dissociation of adsorbed CCCCC into adsorbed CCC and C2 on the Si-terminated Mo₃Si(110) surface by rev-vdW-DF2 (remark: this method missed its lab check; the barrier may be far too high, as the path may not begin at the reactant's lowest pose) => Ea from the adsorbed reactant 1.50 eV
decomposition of adsorbed cyclo[C(CH₂)CHCHCHCH] into the adsorbates cyclo[C(CH₂)CCHCHCH] and H on ScSi(010) terminated by Sc and Si (unit cell with c < a < b) by r2SCAN+rVV10//rev-vdW-DF2 (remark: the same calculation in rev-vdW-DF2 missed its lab check) => Ea from the adsorbed reactant 1.67 eV, apparent activation barrier, referenced to the gas-phase reactant -1.68 eV
reaction Ru(Me-amd)2(CO)2* → Ru(Me-amd)(CO)2* + Me-amd* on Ru(10-11), Me-amd: N,N'-dimethylacetamidinate by r2SCAN+rVV10//rev-vdW-DF2 (remark: the same calculation in rev-vdW-DF2 missed its lab check; a lower path, on which other bonds change too, may exist) => Ea from the adsorbed reactant 0.21 eV, apparent activation barrier, referenced to the gas-phase reactant -5.95 eV
H₂_ads → 2 H_ads on Mo(110) (C₆H₆ precoverage = 2.3 nm⁻²), 1.75 nm² cell by RPBE//rev-vdW-DF2 => Ea from the adsorbed reactant 0.05 eV, reverse activation energy relative to the separately adsorbed products 0.92 eV, apparent activation barrier, referenced to the gas-phase reactant -0.11 eV
the reaction CH3CHCHC* → CH2CHCHC* + H* on Co/Si-terminated CoSi(100) by r2SCAN+rVV10//rev-vdW-DF2 (remark: the same calculation in rev-vdW-DF2 missed its lab check; the slab's lower magnetic state isn't used) => Ea from the adsorbed reactant 1.00 eV
reaction Ru(tmm)(CO)3* → Ru(tmm)(CO)2* + CO* on Al-terminated RuAl(100), tmm: trimethylenemethane by optB88-vdW//rev-vdW-DF2 (remark: the same calculation in rev-vdW-DF2 missed its lab check; DFT didn't follow the whole path) => Ea from the adsorbed reactant 0.46 eV, apparent activation barrier, referenced to the gas-phase reactant -1.25 eV
C2(ads) → 2 C(ads) on Al₃Sc(111) (Al/Sc termination) by r2SCAN+rVV10//rev-vdW-DF2 (remark: the same calculation in rev-vdW-DF2 missed its lab check; the surface itself rearranges) => Ea from the adsorbed reactant 1.42 eV
dissociation of adsorbed C₂H₂ into 2 adsorbed CH on Rh(111) at a B precoverage of 23.8 nm⁻², 1.01 nm² cell by rev-vdW-DF2 (remark: this method missed its lab check on clean surfaces' barriers; the surface itself rearranges; the layer rearranges into a lower form than its reference; the layer has a lower arrangement that the search missed; counts from the reactant's rearranged layer; the top may be too high, as its layer is in a higher form than the reactant's) => Ea from the adsorbed reactant 1.04 eV, reverse activation energy relative to the separately adsorbed products 1.30 eV
iodine loss from adsorbed MoI₃ (MoI₃* → MoI₂* + I*) on the Mo/Si-terminated (110) slab of tetragonal MoSi₂ by RPBE//rev-vdW-DF2 (remark: the saddle has no imaginary mode on a rigid slab) => Ea from the adsorbed reactant 0.57 eV
H transfer from adsorbed SiH₂N(C(CH₃)(NCH(CH₃)₂))(CH(CH₃)₂) to the Co/Si-terminated CoSi₂(110) surface (forming SiHN(C(CH₃)(NCH(CH₃)₂))(CH(CH₃)₂)* and H*) by optB88-vdW//rev-vdW-DF2 (remark: the same calculation in rev-vdW-DF2 missed its lab check) => Ea from the adsorbed reactant 0.31 eV
dissociation of adsorbed SiCl₂N(CH₃)₂ into adsorbed SiClN(CH₃)₂ and Cl on the Ni/Si-terminated NiSi(111) surface by rev-vdW-DF2 (remark: this method missed its lab check) => Ea from the adsorbed reactant 0.84 eV
splitting of surface-bound NO into adsorbed nitrogen and oxygen atoms on Si-terminated NbSi₂(101̄2) by r2SCAN+rVV10//rev-vdW-DF2 (remark: the same calculation in rev-vdW-DF2 missed its lab check; the surface itself rearranges) => Ea from the adsorbed reactant 0.42 eV
the reaction TiCpNCl2* → TiCpCl2* + N* on N/Ti-terminated TiN(100) by r2SCAN+rVV10//rev-vdW-DF2 (remark: the same calculation in rev-vdW-DF2 missed its lab check; DFT didn't follow the whole path) => Ea from the adsorbed reactant 2.18 eV
NHNH(ad) → NHN(ad) + H(ad) on β-Mo₂N(001) (Mo/N-terminated) by optB88-vdW//rev-vdW-DF2 (remark: the same calculation in rev-vdW-DF2 missed its lab check) => Ea from the adsorbed reactant 1.12 eV, apparent activation barrier, referenced to the gas-phase reactant -2.46 eV
H-transfer step from adsorbed N(CH₃)₂ to the Ir(111) surface, N(CH₃)₂* → CH₃NCH₂* + H* by RPBE//rev-vdW-DF2 => Ea from the adsorbed reactant 0.46 eV
*SiCl₂F → *SiClF + *Cl on TaSi₂(101̄2) (Si-terminated) by optB88-vdW//rev-vdW-DF2 (remark: the same calculation in rev-vdW-DF2 missed its lab check) => Ea from the adsorbed reactant 0.20 eV
the reaction CH3C(CH2)CH3* → CH3C(CH)CH3* + H* on Al-terminated Al3Ti(110) by RPBE//rev-vdW-DF2 (remark: the surface itself rearranges; the reactant is unbound in this method, so this means little) => Ea from the adsorbed reactant 1.60 eV
reaction Si(CH3)(OC(CH3)(CHC(CH3)(O)))* → acac* + SiCH3* on Cu(111), acac: acetylacetonate by rev-vdW-DF2 (remark: this method missed its lab check) => Ea from the adsorbed reactant 0.72 eV
reaction Al(dmap)I2* → AlI2* + dmap* on Al/Ni-terminated NiAl(110), dmap: 1-dimethylamino-2-propoxide by optB88-vdW//rev-vdW-DF2 (remark: the same calculation in rev-vdW-DF2 missed its lab check; a bond is so stretched that an adsorbate may be little more than its pieces; the barrier may be far too high, as the path may not begin at the reactant's lowest pose; DFT didn't follow the whole path) => Ea from the adsorbed reactant 0.95 eV
surface reaction N₂_ads → 2 N_ads at the Al/Rh-terminated (110) surface of RhAl by optB88-vdW//rev-vdW-DF2 (remark: the same calculation in rev-vdW-DF2 missed its lab check; a much lower path may exist) => Ea from the adsorbed reactant 3.08 eV, apparent activation barrier, referenced to the gas-phase reactant 2.55 eV
Ni(111)-mediated dissociation NiO(Me-amd)_ad → Ni(Me-amd)_ad + O_ad, Me-amd: N,N'-dimethylacetamidinate by RPBE//rev-vdW-DF2 => Ea from the adsorbed reactant 0.08 eV
the reaction SiICH3* → SiCH3* + I* on Si-terminated PtSi(011) (axes b < a < c) by RPBE//rev-vdW-DF2 => Ea from the adsorbed reactant 0.18 eV
reaction Ti(N(CH3)2)4* → Ti(N(CH3)2)3* + N(CH3)2* on Si-terminated TiSi(210) (axes b < c < a) by r2SCAN+rVV10//rev-vdW-DF2 (remark: the same calculation in rev-vdW-DF2 missed its lab check; the barrier may be too low, as DFT didn't follow the whole path) => Ea from the adsorbed reactant 0.00 eV, apparent activation barrier, referenced to the gas-phase reactant -2.05 eV
the reaction AlCpCl2* → AlCpCl* + Cl* on Al/Co-terminated CoAl(110) by r2SCAN+rVV10//rev-vdW-DF2 (remark: the same calculation in rev-vdW-DF2 missed its lab check; the slab's lower magnetic state isn't used) => Ea from the adsorbed reactant 0.06 eV, apparent activation barrier, referenced to the gas-phase reactant -3.58 eV
surface reaction CNH_ads → NH_ads + C_ads at the Si-terminated (110) surface of Mo₅Si₃ by rev-vdW-DF2 (remark: this method missed its lab check) => Ea from the adsorbed reactant 1.35 eV
H-transfer step from adsorbed CHCHCHCHCHO to the Co(0001) surface, CHCHCHCHCHO* → CHCHCHCHCO* + H* by rev-vdW-DF2 (remark: this method missed its lab check) => Ea from the adsorbed reactant 0.27 eV
reaction Ti(N(CH3)2)3* → Ti(N(CH3)2)2* + N(CH3)2* on Si-terminated C49-TiSi2(021) (axes a < c < b) by rev-vdW-DF2 (remark: this method missed its lab check) => Ea from the adsorbed reactant 0.15 eV
dissociation of adsorbed CH₃C(CH₂)NCCH₂ into adsorbed CH₃C(CH₂)N and CH₂C on the Si-terminated NiSi₂(111) surface by optB88-vdW//rev-vdW-DF2 (remark: the same calculation in rev-vdW-DF2 missed its lab check) => Ea from the adsorbed reactant 1.08 eV, apparent activation barrier, referenced to the gas-phase reactant -1.33 eV
splitting of SiI₃N(CH₃)₂* into N(CH₃)₂* and SiI₃* on the tetragonal WSi₂(112) surface with silicon as the outermost layer by optB88-vdW//rev-vdW-DF2 (remark: the same calculation in rev-vdW-DF2 missed its lab check; only an estimate, as no saddle converged; further bonds break past the saddle) => Ea from the adsorbed reactant 0.26 eV, apparent activation barrier, referenced to the gas-phase reactant -1.04 eV
*CH₃C(CH₂)(CH₃)N → *CH₃C(CH₂)CH₃ + *N on Al₃Ta(110) (Al-terminated) by r2SCAN+rVV10//rev-vdW-DF2 (remark: the same calculation in rev-vdW-DF2 missed its lab check) => Ea from the adsorbed reactant 0.79 eV
CHCHCCH dissociation into C₂H₂ and CHC on the Si-terminated (011) surface of IrSi (lattice axes b < a < c) by optB88-vdW//rev-vdW-DF2 (remark: the same calculation in rev-vdW-DF2 missed its lab check) => Ea from the adsorbed reactant 2.39 eV